hexagonal CuIn (space group P63/mmc) by r2SCAN meta-GGA (remark: without LO-TO splitting) → top optical phonon 245 cm-1
FeSi2 (space group P4/mmm), +2% uniaxial strain along [001], other dimensions held by PET-OMat-S (machine-learned potential) (remark: without LO-TO splitting) → top optical phonon 499 cm-1
monoclinic SnCdAg2STe3 (space group Cm), uniaxial [010] strain of -3%, laterally clamped by r2SCAN meta-GGA (remark: without LO-TO splitting) → top optical phonon 304 cm-1
tetragonal NbBaNO2 (space group P4mm) by r2SCAN meta-GGA (remark: without LO-TO splitting) → top optical phonon 806 cm-1